First-principles data

We ran PET-OMat-S (machine-learned potential) on TaZr₂Ge₆ (No. 21) and found that its bulk modulus is 122 GPa.